Computed values

[DFT-PBEsol] CuInSi₂O₆ (#15) (remark: doubtful): hole conductivity effective mass (directional harmonic mean) = 4.629 m₀
[rSCAN] ordered CdS₀.₂Se₀.₈ (#160), +1% biaxial strain in the (001) plane: hole conductivity effective mass (directional harmonic mean) = 0.249 m₀, strain energy per atom = 1.564 meV/atom, half-trace of the in-plane stress tensor (compression negative) = 0.888 GPa
[DFT-PBEsol] β-copper(I) tetraiodomercurate(II) (#121), +2.4% biaxial strain in the (100) plane: hole conductivity effective mass (directional harmonic mean) = 0.365 m₀, strain energy per atom = 2.207 meV/atom, half-trace of the in-plane stress tensor (compression negative) = 0.480 GPa
[DFT-PBEsol] CuZnSn₄O₁₀ (copper zinc tin oxide) (#38) (remark: doubtful: the gap is so narrow that the bands may be inverted): hole conductivity effective mass (directional harmonic mean) = 3.656 m₀
[LDA+U] titanium orthosilicate (TiSiO₄) (#65): hole conductivity effective mass (directional harmonic mean) = 1.586 m₀, Voigt–Reuss–Hill shear modulus = 140.5 GPa, VRH Young's modulus = 359.0 GPa, polycrystalline Poisson's ratio ν (Hill average) = 0.278, longitudinal sound velocity vl (polycrystalline) = 10.31 km s⁻¹
[DFT-PBE] eitelite Na₂MgC₂O₆, at 7.5 GPa (remark: doubtful): hole conductivity effective mass (directional harmonic mean) = 5.975 m₀
[DFT-PBEsol] K2GaBO4 (F-43m) (remark: doubtful): hole conductivity effective mass (directional harmonic mean) = 2.172 m₀
[DFT-PBE] CdZnSeTe (#156), +0.75% biaxial strain in the (11-20) plane: hole conductivity effective mass (directional harmonic mean) = 0.176 m₀, strain energy per atom = 0.714 meV/atom, half-trace of the in-plane stress tensor (compression negative) = 0.582 GPa
[WC] zincblende gallium nitride (#216), at 3 GPa: hole conductivity effective mass (directional harmonic mean) = 0.364 m₀ [experiment: GaN (hexagonal, P63mc) at ambient pressure: hole mass = 0.6 m_e (298 K)]
[DFT-PBE] Mg₂ZrGeO₆ (#146) (remark: doubtful): hole conductivity effective mass (directional harmonic mean) = 4.524 m₀
[vdW-DF-C09] La₂ScLuO₆ (lanthanum scandium lutetium oxide) (#6) (remark: doubtful): hole conductivity effective mass (directional harmonic mean) = 2.886 m₀
[DFT-PBE] ZrTi5N4O6 (Cm), +0.5% biaxial strain in the (001) plane: hole conductivity effective mass (directional harmonic mean) = 0.874 m₀, strain energy per atom = 0.557 meV/atom, half-trace of the in-plane stress tensor (compression negative) = 1.802 GPa